compound; case; method; remark; result
reaction CH₃C(O)₂CHC(CH₃)O* + O* → CH₃C(O)₂CHC(CH₂)O* + OH* on the Mo(111) surface; -; harmonic transition-state theory on r2SCAN+rVV10//rev-vdW-DF2; the same calculation in rev-vdW-DF2 missed its lab check on barriers; "log10(kf/s⁻¹) at 200 °C, per site at unit coverages 7.5; log10(kf/s⁻¹) at 300 °C, per site at unit coverages 8.4; log10(kf/s⁻¹) at 400 °C, per site at unit coverages 9.0; log10 kb (s⁻¹ per site, unit coverages) at 300 °C 10.4"
reaction Ru(chd)(CO)3* → Ru(CO)3* + chd* on Ru(0001); chd: 1,3-cyclohexadiene; harmonic transition-state theory on r2SCAN+rVV10//rev-vdW-DF2; "the same calculation in rev-vdW-DF2 missed its lab check on barriers; only an estimate, as no saddle converged"; "log10(kf/s⁻¹) at 200 °C -2.0; log10(kf/s⁻¹) at 300 °C 0.8; log10(kf/s⁻¹) at 400 °C 2.7; log10 kb (s⁻¹ per site, unit coverages) at 300 °C -6.5; log10 γ at 300 °C, γ = reaction probability per gas-surface collision 0.0"
reaction CH₂CCCHCHC* + O* → CHCCCHCHC* + OH* on the Rh(211) surface; -; harmonic transition-state theory on RPBE//rev-vdW-DF2; -; "log10(kf/s⁻¹) at 200 °C, per site at unit coverages 0.3; log10(kf/s⁻¹) at 300 °C, per site at unit coverages 2.5; log10(kf/s⁻¹) at 400 °C, per site at unit coverages 4.2; log10 kb (s⁻¹ per site, unit coverages) at 300 °C -0.8"
dissociation step *Si(CH₃)₂ → *SiCH₃ + *CH₃ on the (111) facet of Ir; -; harmonic transition-state theory on optB88-vdW//rev-vdW-DF2; the same calculation in rev-vdW-DF2 missed its lab check on barriers; "log10(kf/s⁻¹) at 200 °C 8.6; log10(kf/s⁻¹) at 300 °C 9.2; log10(kf/s⁻¹) at 400 °C 9.6; log10 kb (s⁻¹ per site, unit coverages) at 300 °C 5.8"
reaction AlH2(Cp)* → AlH(Cp)* + H* on Al/Ni-terminated NiAl(110); -; harmonic transition-state theory on r2SCAN+rVV10//rev-vdW-DF2; "the same calculation in rev-vdW-DF2 missed its lab check on barriers; no saddle, as the path falls straight to the products"; "log10(kf/s⁻¹) at 200 °C 11.1; log10(kf/s⁻¹) at 300 °C 11.2; log10(kf/s⁻¹) at 400 °C 11.3; log10 kb (s⁻¹ per site, unit coverages) at 300 °C 10.5; log10 γ at 300 °C, γ = reaction probability per gas-surface collision 0.0"
transfer of C₂H₅ from adsorbed Al(C₂H₅) to the Al/Ir-terminated IrAl(110) surface, leaving Al*; -; harmonic transition-state theory on r2SCAN+rVV10//rev-vdW-DF2; "the same calculation in rev-vdW-DF2 missed its lab check on barriers; a much lower path may exist"; "log10(kf/s⁻¹) at 200 °C -6.0; log10(kf/s⁻¹) at 300 °C -2.8; log10(kf/s⁻¹) at 400 °C -0.6; log10 kb (s⁻¹ per site, unit coverages) at 300 °C 4.6"